DFT results

crystal; symmetry; theory; average DOS within approximately ±0.4 eV of the Fermi level [states/eV per atom]
Se8SnTaW2; Pmm2; LDA; 0.445